First-principles data

polar Pca2₁ phase of HfO2 with 6.25 cat.% Sc and compensating vacancies on 1.56% of O sites, (111) film at -2% biaxial strain, one quasi-random Hf30Sc2O63 cell, uniform polarization reversal with the polar and spacer layers swapping roles by LDA (remark: the same calculation in r2SCAN+rVV10 missed its lab check; real films switch at far lower fields) => ideal coercive field from the steepest point of the switching energy profile, forward 13.3 MV/cm, Ec,int from the path's maximum slope, backward direction 11.9 MV/cm
Si(110), with one H on each top Si atom, ordered monolayer of the alkene C6H12 (Si-H* + R-CH=CH2 → Si-CH2CH2R*, R = butyl), 4.79 molecules per nm², 2 per cell by rev-vdW-DF2 (remark: not checked against measurements) => reaction energy per molecule relative to the uncoated surface and gas-phase molecules (negative = favorable) -1.66 eV, ΔE_rxn per unit area (vs uncoated surface + gas, negative if exothermic) -7.9 eV/nm²
Mo(C6H6)2 on Ta-ended bare θ-TaN(0001), coverage 1.12 per nm², intact by r2SCAN+rVV10 (remark: this method missed its lab check; partly dissociated, with a bond stretched by over 18%; the surface is metastable, as it has a lower form) => energy of adsorption, negative when adsorption is favorable -5.68 eV
Mo (space group Im-3m), Ar on Mo's site at the 1/2⟨111⟩ 71° mixed dislocation, Burgers vector 1/2⟨111⟩, line along ⟨111⟩, glide plane (110), one defect per 8.1 Å of line by r2SCAN on PBEsol geometries (remark: this method missed its lab check in other metals) => segregation energy to the dislocation, sign chosen so that positive means attraction 2.27 eV
Cl on O's site in amorphous Ga-Zn oxide (Ga:Zn = 5:1), at an O site originally bonded to Ga at 1.83 Å, Ga at 1.84 Å, Ga at 1.92 Å by HSE06 (remark: a learned potential made the glass; not checked against measurements; one site in one model) => Fermi level, counted upwards from the conduction band minimum, at which the ion takes two electrons and parts into a neutral O vacancy and a distant ion (charge +1) -0.64 eV
wurtzite GaN (space group P63mc), Be on Ga's site, charge 0, spin 1/2, about C3v symmetry, nucleus: N with 1 Be at 1.71 Å and 3 Ga at 1.95 to 1.97 Å, 3.31 Å from the atom with the most spin, mean of 3 alike by PBEsol on HSE06 geometries => ¹⁴N isotropic hyperfine coupling constant 0.87 MHz, dipolar hyperfine coupling T of ¹⁴N (A∥ = A_iso + 2T) 1.39 MHz, ¹⁴N nuclear quadrupole coupling constant -0.96 MHz, net unpaired spin inside the atomic Voronoi polyhedron 0.025 electrons
the aqueous cleavage of the Si-Si bond of SiH2(OH)-Si(SiH3)2GeH3 (a cluster model of SiGe) by HF2⁻, 3 further explicit waters, etchant at 1 mol/L, associative path by LC-ωPBE-D3(BJ)/SMD//B3LYP-D4 (remark: this method missed its lab check) => Gibbs free energy of the first intermediate (adduct) relative to the separated reactants at 25 °C 34.1 kJ/mol, Gibbs free energy change at 25 °C from the separated reactants to the second intermediate, with the bond broken and a new group bonded to the central atom 45.7 kJ/mol, ΔG‡ for H transfer via TS3 measured from the separated reactants at 25 °C 53.9 kJ/mol
first transition state in the aqueous cleavage of the Si-Si bond of SiH(OSiH3)(SiH3)-SiH3 (a cluster model of silicon's native oxide) by HF2⁻ with NH4⁺, 3 further explicit waters, etchant at 1 mol/L, its parts already together, associative path; at this point: Si-F forms and 2 H transfers by ωB97M-V/SMD//B3LYP-D4 => Wiberg bond order (WBO) of the silicon–silicon bond to the leaving group 0.96, intrinsic atomic orbital (IAO) charge on the Si center 0.66 e, IAO-derived partial atomic charge on the Si being displaced 0.38 e, Wiberg bond index of the forming Si–F bond 0.09
Al(CH3) on Al-terminated Ni2Al3(10-11) by optB88-vdW//rev-vdW-DF2 (remark: the same calculation in rev-vdW-DF2 missed its lab check) => formation energy relative to Al(s), CH4(g) and H2(g) -0.17 eV
non-crystalline In–Ga–Zn oxide with [In]:[Ga]:[Zn] = 10:1:1, In atom (bonded to 6 O; 3.49 Å from the defect) at interstitial H (charge -1; as a hydroxyl; nearest metals In at 2.6 Å, In at 2.6 Å, In at 2.8 Å, In at 2.9 Å and Zn at 2.9 Å) by HSE06 on r2SCAN geometries (remark: such values missed their lab check, which had only other elements; a learned potential made the glass; metals trap two of the electrons, and in HSE06 such forms are almost never as stable as charge +1; includes a lasting rearrangement of the glass; the sign means little, as η is near 1) => nuclear quadrupole interaction constant C_Q(¹¹⁵In) -146 MHz
W (space group Im-3m), interstitial Cl at the ⟨100⟩ edge dislocation, Burgers vector ⟨100⟩, line along ⟨011⟩, glide plane (011), one defect per 8.9 Å of line by PBEsol => Cl nearest-neighbour distance in bulk 2.14 Å, Löwdin partial charge of Cl in bulk material 0.62 e
non-crystalline In–Ga–Zn oxide with [In]:[Ga]:[Zn] = 1:3:6, O atom (bonded to 2 Ga and 1 Zn; 2.94 Å from the defect) at an O vacancy (charge +2; the missing O was bonded to 1 Ga and 3 Zn; nearest metals Zn at 2.0 Å, Zn at 2.1 Å, Zn at 2.1 Å, Ga at 2.5 Å and Zn at 3.2 Å) by r2SCAN (remark: not checked against measurements; a learned potential made the glass; without the cell's charged background, about 0.2 eV higher per unit of positive charge; with the core hole its sign may differ) => ΔEB(O 1s, initial state) with respect to the pristine-film O average 0.47 eV, initial-state O 1s core-level binding energy shift relative to the same atom in the defect-free structure 0.17 eV